First-principles data

rev-vdW-DF2 predicts that SiBrI2 adsorbed on tetragonal MoSi2(110) with mixed Mo/Si termination (remark: some starts fell apart, so it may be short-lived) has an adsorbate net charge from Bader charge analysis of -0.49 e, a work-function difference between the surface with and without the adsorbate, one adsorbate per 1.25 nm² of 0.40 eV and a highest harmonic wavenumber of the adsorbate of 414 cm-1.

HSE06 predicts that a carbon–vacancy defect pair (C_O–V_O) in alpha-quartz SiO2 [No. 154] (total spin moment of 1 μB in the +3 charge state and 0 μB in the +2 charge state, with a metastable structure in the +2 charge state) (remark: one charge is never the lowest (negative U); the pair isn't bound at some charges; an unsure charge correction) has a (3+/2+) defect level above the top of the valence band of 2.34 eV and a (3+/2+) defect level below the bottom of the conduction band of 5.48 eV.

r2SCAN+rVV10//rev-vdW-DF2 gives Ni(EtCp)2 adsorbed on Ni/Si-terminated NiSi(111) precovered with 2.6 H per nm² (supercell area of 1.54 nm²) (remark: the same calculation in rev-vdW-DF2 missed its lab check on clean surfaces) an E_ads (negative if bound) of -1.62 eV and a change in adsorption energy relative to the clean surface (positive = weaker binding) of 0.41 eV.

HISS gives manganese on the aluminum site (Mn_Al) in w-AlN (total magnetic moment 3 μB for q = +1 and 4 μB for q = 0) (remark: such values missed their lab check) a relaxation energy in charge state +1, from the equilibrium geometry of charge state 0 of 0.76 eV, a Huang–Rhys factor S for relaxation in charge state +1 from the geometry of charge state 0 of 9.6, an effective vibrational energy ħΩ of the charge +1 state along the +1/0 configuration coordinate of 71 meV, a relaxation energy in charge state 0, from the equilibrium geometry of charge state +1 of 0.90 eV, a Huang–Rhys factor S for relaxation in charge state 0 from the geometry of charge state +1 of 11 and an effective vibrational energy ħΩ of the charge 0 state along the +1/0 configuration coordinate of 74 meV.

HSE06 on r2SCAN geometries predicts that a Ga atom (bonded to 5 O; 3.85 Å from the defect) at an O vacancy holding one H (charge +1; as H on metal; the missing O was bonded to 2 Ga and 1 Zn; nearest metals Ga at 2.0 Å, Ga at 2.0 Å, Zn at 2.6 Å, Ga at 3.1 Å and Ga at 3.3 Å) in amorphous Ga-Zn oxide (Ga:Zn = 5:1) (remark: such values missed their lab check; a learned potential made the glass) has a quadrupole interaction constant C_Q of the ⁷¹Ga nucleus of -8.3 MHz.

HISS gives interstitial H near SiO2 on polar Al0.25Ga0.75N faces (a-SiO2, 1.0 Å from interface 1 on metal-polar Al0.25Ga0.75N(0001), 1 O neighbours for q = +1, 1 Ga neighbours for q = -1) (remark: one site in one model; the H stays a proton, with its electrons on the stack's own atoms; the same calculation in HSE06 missed its lab check) a spacing of the (q/q−1) and (q+1/q) charge transition levels, U_eff = ε(q/q−1) − ε(q+1/q), at q = 0 of -1.50 eV.

HSE06 ΔSCF on r2SCAN+rVV10 geometries predicts that a surface Hf atom (bonded to 5 O, and to O of the adsorbate; 1.1 Å below the adsorbate-free surface's top heavy atom; one of 2 alike) beside intact adsorbed RuO4 on clean monoclinic HfO2(001) surface (θ = 0.95 nm⁻²) (remark: its lab check passed, but had no case like this; the surface is metastable, as it has a lower form; its calibration, in a metal, may not carry over; a bond of the surface opens; less sure for a transition metal in a compound) has a Hf 4f7/2 core ionization energy (relative to the vacuum level of the surface with no adsorbate, calibrated using one experimental peak) of 22.10 eV.

ωB97M-V/C-PCM//B3LYP-D4 predicts that aqueous-phase Zn–O bond scission by HF in the Zn(OH)(H2O)2–OIn(OH)2(H2O) cluster model of In-, Ga-, Zn- or Sn-based oxides (IGZO, ITO, etc.) (3 extra explicit H2O, [etchant] = 1 M, incoming ligand coordinates to the metal first) (remark: this method missed its lab check; includes the metal's uptake of water; the metal may hold too few waters; forms with a further bridge, which can be much lower, were left out) has a ΔG of the reactant complex vs. separated reactants (25 °C) of -52.7 kJ/mol, a Gibbs energy of activation Δ‡G for TS1 measured from the isolated reactants (formation of the Zn-F bond, 25 °C) of -31.6 kJ/mol, a relative Gibbs energy ΔG of the intermediate (bond uncleaved, incoming non-water group bound to the metal, 25 °C, separated reactants as zero) of -61.4 kJ/mol, a relative Gibbs free energy of transition state 2 vs. separated reactants, Zn–O bond forming and Zn–O bond breaking, at 25 °C of -23.1 kJ/mol and a ΔGPC relative to isolated reactants (T = 25 °C) of -47.6 kJ/mol.

r2SCAN+rVV10 predicts that one Ar atom on free-standing graphene with a divacancy rebuilt as three pentagons and three heptagons (at the transition state for permeation) (remark: bonds of the sheet break open; the path crosses beside the opening) has a highest harmonic wavenumber of the guest with the sheet frozen of 648 cm-1, a frozen-sheet ν̃_harm of the 2nd highest guest mode of 461 cm-1 and a frozen-sheet imaginary wave number ν̃‡ along the reaction coordinate of 190 cm-1.

DLPNO-CCSD(T)/CBS//B3LYP-D4 plus ωB97M-V/SMD solvation gives the reaction in water in which HO2⁻ oxidizes the Si-H bond of SiH(GeH3)(OH)-H (a molecular model of SiGe) (microsolvated by 3 additional H2O, c(etchant) = 1 mol/L, oxidation in multiple steps) (remark: this method missed its lab check) a ΔG of the reactant complex vs. separated reactants (25 °C) of -13.0 kJ/mol, a Gibbs energy of activation Δ‡G for TS1 measured from the isolated reactants (formation of the Si-O bond, 25 °C) of 24.1 kJ/mol, a G(adduct intermediate) − G(separated reactants) at 25 °C of -5.8 kJ/mol, a Gibbs energy at 25 °C of the second activated complex (formation of H–O, scission of Si–H and O–O, transfer of hydrogen) taking the separated reactants as zero of 37.7 kJ/mol and a ΔGPC relative to isolated reactants (T = 25 °C) of -456.4 kJ/mol.

ωB97M-V/C-PCM//B3LYP-D4 predicts that the aqueous cleavage of the In-O bond of In(OH)2(H2O)-OZn(OH)(H2O)2 (a cluster model of an oxide of In, Ga, Zn or Sn, such as IGZO or ITO) by HF (3 further explicit waters, etchant at 1 mol/L, a path on which the metal first binds the new group) (remark: this method missed its lab check; the metal has fewer neighbors than in many solids, so may react far more easily than its film; the metal may hold too few waters; ωB97M-V's barriers on metals are below measured ones; forms with a further bridge, which can be much lower, were left out) has a ΔG‡(25 °C, largest rise from reactants or any earlier minimum) of 26.8 kJ/mol and a base-10 logarithm of the per-bond Eyring rate in s⁻¹ at 25 °C and an etchant concentration of 1 mol L⁻¹ of 8.1.

r2SCAN gives a Zn atom (bonded to 4 O; 2.64 Å from the defect) at an O vacancy (charge +2; the missing O was bonded to 2 In and 2 Zn; nearest metals In at 2.4 Å, In at 2.5 Å, Zn at 2.6 Å, Zn at 2.6 Å and Zn at 3.4 Å) in a-InZnO (In:Zn = 1:5) (remark: not checked against measurements; a learned potential made the glass; without the cell's charged background, about 0.2 eV higher per unit of positive charge; with the core hole its sign may differ) a Zn 1s XPS binding energy shift (initial-state approximation) referenced to the mean of all Zn sites in the defect-free film of 0.26 eV and an initial-state Zn 1s core-level binding energy shift relative to the same atom in the defect-free structure of 0.28 eV.

LAK with a full core hole on r2SCAN geometries gives an O atom (neighbours Ga at 1.85 Å (which has 4 O), Zn at 1.90 Å (4 O), Zn at 1.91 Å (4 O)) in amorphous In-Ga-Zn oxide (In:Ga:Zn = 1:3:2) (defect-free, quenched sample 6, 1 eV broadening, energy scale calibrated to ZnO's measured peak) (remark: not checked against measurements; a learned potential made the glass) an O K-edge σ_abs at peak 1 of 4 of 1.22 Mb, an O K-edge absorption cross section at the 2nd of 4 peaks of 0.69 Mb, an O K-edge XANES intensity at the top of peak 3 of 4 (as a cross section) of 0.41 Mb and an oxygen K-edge X-ray absorption cross section at peak 4 of 4 of 0.47 Mb.

r2SCAN with HSE06 band edges predicts that interstitial Ta in InAl3As4 [P-43m] (an ordered alloy) (remark: a lower state may be missing; spin-orbit coupling matters here, and is left out; less sure for a partly filled d or f shell) has a (2+/+) defect level above the top of the valence band of 1.10 eV, a (2+/+) defect level below the bottom of the conduction band of 1.05 eV, a (+/0) defect level above the top of the valence band of 1.55 eV, a (+/0) defect level below the bottom of the conduction band of 0.60 eV, a (0/−) defect level above the top of the valence band of 2.03 eV and a (0/−) defect level below the bottom of the conduction band of 0.12 eV.

r2SCAN on r2SCAN+rVV10 geometries predicts that a C atom (in C4H12N2Ti; bonded to 3 H and N; one of 4 alike) of the adsorbed product of the step O-H* + O-Ti(NMe2)3* → (O)2Ti(NMe2)2* + HNMe2 (earlier: Ti(NMe2)4 binds at O-H and loses NMe2 as HNMe2) on hydroxylated (0001) surface of hexagonal La2O3 with 10.0 OH groups per nm² (θ = 0.83 nm⁻²) (remark: one of several forms of this termination; the surface is metastable, as it has a lower form; the product may have lower forms) has an initial-state Bader charge of C (no core hole) of 0.39 e and a spread of the C 1s initial-state shifts across like atoms (highest minus lowest) of 0.11 eV.

optB86b-vdW on r2SCAN geometries predicts that vacancy-mediated migration of osmium in hexagonal Ti3SiC2 [No. 194] (substituting for Si, as a complex with a vacant Si site) (remark: not checked against measurements; the host rearranges differently round the pair and the lone vacancy) has a binding energy of the solute–vacancy pair (positive values mean binding) of 0.06 eV.

r2SCAN gives Hf on Ga's site in zinc-blende GaP [F-43m] (net spin 0 μB at charge +1 and 1 μB at charge 0) a ΔQ (+1/0) of 1.12 amu^½ Å and a maximum displacement of any atom between the q = +1 and q = 0 geometries of 0.03 Å.

PBEsol gives the band of the Mo-O stretch of O bonded to Mo and Zr (the higher in wavenumber of 2 such; one mode per cell) at the reacting site after the step MoO2Cl2 → MoO2Cl* + Cl* on bare m-ZrO2(-111) (1.3 nm² surface cell) (remark: not checked against measurements; the product may have lower forms) an integrated IR absorption intensity per cell, polarised along the surface normal of 9.3 km/mol.

r2SCAN-D4//ωB97X-D3(BJ) predicts that the gas-phase dissociative electron attachment e⁻ + V(tBu)Cl3 → V(tBu)Cl2 + Cl⁻ (remark: not checked against measurements) has a thermodynamic threshold energy at 0 K of 0.20 eV.

r2SCAN predicts that Se-substituted AlSb (F-43m, Sb-site dopant fraction 6.25%, dopant concentration 1.1×10²¹ cm⁻³) (periodically arranged neutral impurities, cell dimensions from r2SCAN+rVV10 for the undoped crystal, no spin-orbit interaction) (remark: the same calculation in HSE06 missed its lab check; the sampled k-points may miss some valleys) has a height of the Fermi level above the valence band top of 1.668 eV.

B2GP-PLYP-D3(BJ)//ωB97X-D3(BJ) predicts that the gas-phase ion-pair formation e⁻ + CrCpF → CrF⁺ + Cp⁻ + e⁻ (remark: not checked against measurements) has a thermodynamic threshold energy at 0 K of 9.38 eV.

HISS predicts that H interstitial near the Ge(111) interface with GeO2 (1.5 Å into the amorphous GeO2 from interface 1, bonded to 1 O at charge +1, bonded to 1 O at charge -1, Fermi level at the VBM of Ge, against H2 molecules) (remark: one site in one model; not checked against measurements) has a ΔHf (q = +1) of -0.38 eV.

HSE06 gives W on Ga's site with added H near the interface of amorphous Al2O3 on amorphous InGa3Zn2O8 (6.4 Å into the amorphous InGa3Zn2O8 from interface 1) (remark: one site in one model; includes a wider rearrangement of the stack; an unsure charge correction; not checked against measurements) a DFT reaction energy of passivation against H2 molecules, EF at mid-gap in amorphous InGa3Zn2O8 (negative values exothermic) of -2.21 eV.

PBEsol on r2SCAN+rVV10 geometries gives 8-formula-unit perovskite CaTiO3 supercell with 4 K for Ca and 4 Nb for Ti (stress-free P1 structure, one SQS configuration, axes of the pseudocubic cell with a ≤ b ≤ c) (remark: not checked against measurements) a mean Ca Born charge Z* parallel to a of 2.51 e, an average Ca Born charge Z* parallel to b of 2.51 e, an average Born effective charge of Ca along the c axis of 2.49 e, a mean K Born charge Z* parallel to a of 1.15 e, an average K Born charge Z* parallel to b of 1.15 e and an average Born effective charge of K along the c axis of 1.20 e.

LAK on r2SCAN geometries gives an In atom (bonded to 5 O at 2.07 to 2.26 Å) in a-InZnO (In:Zn = 1:3) (sample 7, generated by quenching, no defect introduced) (remark: such values missed their lab check, which had only other elements; a learned potential made the glass) a ¹¹⁵In C_Q of -197 MHz.

ωB97M-V//ωB97X-D3(BJ) gives ReF6 + BH3 → ReHF5 + BH2F (gas-phase ligand exchange) an Eckart tunnelling factor κ at 100 °C for the highest TS of 1, an Eckart tunnelling factor κ at 200 °C for the highest TS of 1, an Eckart tunnelling factor κ at 300 °C for the highest TS of 1 and an Eckart tunnelling factor κ at 400 °C for the highest TS of 1.

HSE06 predicts that Hg on Ge's site in rutile GeO2 [P42/mnm] (net spin 0 μB at charge +2 and 1 μB at charge +1) (remark: such values missed their lab check) has a relaxation energy in charge state +2, from the equilibrium geometry of charge state +1 of 0.78 eV, a Huang–Rhys factor S for relaxation in charge state +2 from the geometry of charge state +1 of 11, an effective vibrational energy ħΩ of the charge +2 state along the +2/+1 configuration coordinate of 59 meV, a relaxation energy in charge state +1, from the equilibrium geometry of charge state +2 of 0.90 eV, a Huang–Rhys factor S for relaxation in charge state +1 from the geometry of charge state +2 of 13 and an effective vibrational energy ħΩ of the charge +1 state along the +2/+1 configuration coordinate of 63 meV.

ωB97M-V/SMD//B3LYP-D4 predicts that HF2⁻-mediated Ge–Si bond breaking with NH4⁺ participation in the SiGe model compound Ge(OH)3-SiH3 in water (extra explicit H2O: 3, etchant: 1 mol/L, preassociated, mechanism: associative, path: alternative to lowest found) (remark: this method missed its lab check; ωB97M-V's barriers for Ge and SiGe are far above those from measured etch rates) has a ΔG‡(25 °C, largest rise from reactants or any earlier minimum) of 166.4 kJ/mol.

r2SCAN+rVV10 predicts that the band of the Si-Si stretch of SiH3 bonded to Si (mixed with the motion of the slab's own bonds; one mode per cell) at the reacting site after the step Si2H6(g) → SiH3* + SiH3* (at two bonded surface atoms (bare Si and bare Ge)) on otherwise hydrogen-terminated Si(110) surface (1.3 nm² surface cell) (remark: the product may have lower forms) has an average length of the stretching bonds of 2.358 Å and a Cartesian force constant of the bonded pair projected onto the bond axis of 8.4 eV/Å².

TASK gives C_O defect near the interface between amorphous SiO2 and the amorphous InGaZnO4 beneath it (distance from interface 1 into the amorphous InGaZnO4: 1.7 Å) (remark: one site in one model; one charge is only metastable; the glass itself may hold the carrier; includes a wider rearrangement of the stack; an unsure charge correction; the same calculation in HSE06 missed its lab check) a (+4/+3) charge transition level above the VBM of amorphous InGaZnO4 of 2.76 eV.

HSE06 ΔSCF on r2SCAN geometries gives the nearest metal to an H on metal at interstitial H (charge -1) in a-InGaO (In:Ga = 1:5) (remark: not checked against measurements; a learned potential made the glass; some sites include a lasting rearrangement of the glass; most sites probably have a lower form) a Ga 2p binding energy shift scatter (1σ, 29 sites where the selected atom is Ga) of 0.25 eV.

TASK on r2SCAN geometries gives R3m InGaZnO4 with Pb substituted for 6.25% of the In atoms (7.7×10²⁰ cm⁻³) (Ga and Zn on separate crystal planes, periodically arranged neutral dopants, cell fixed to the undoped r2SCAN one, spin-orbit interaction omitted) (remark: not checked against measurements) a calculated centre of gravity of the minority-spin impurity band in the band gap above the top of the valence band of 2.17 eV, a calculated minority-spin in-gap impurity band minimum (energy above the VBM) of 1.96 eV, a calculated E_top − E_VBM of the minority-spin in-gap impurity band of 2.21 eV, an occupancy of the minority-spin in-gap impurity band of 0.0 %, a weight of the minority-spin in-gap impurity states on the Pb site of 36 % and a projection of the spin-down (minority) in-gap impurity band onto the atoms adjacent to Pb of 49 %.